Calculated properties

Formula & Space group & System & Theory & Density of states within about 0.4 eV of the Fermi energy [states/eV per atom] \\
\hline
Ni$_{3}$NbTi$_{4}$Ge$_{4}$ & Pm, monoclinic & Au$_{Ni}$ defect (3-fold site), substitution level 1/6 & vdW-DF-cx & 0.707 \\
Zr$_{3}$SSe$_{4}$Te & P3m1, trigonal & - & DFT (r2SCAN) & 0.154 \\